Calculated properties

| Crystal | Space group | System | Theory | Remark | Dissociative adsorption barrier of gas-phase NH3 (RPBE) [eV] | DFT-RPBE NH3 dissociation barrier relative to the adsorbed molecule [eV] | RPBE energy of the NH3 dissociation transition state relative to the gas-phase molecule and clean surface [eV] |
|---|---|---|---|---|---|---|---|
| Ti5CN4 | R-3m | (10-110) slab | RPBE | on (1 0 −1 10), N next to Ti, H to N and Ti | 0.69 | 1.04 | 0.69 |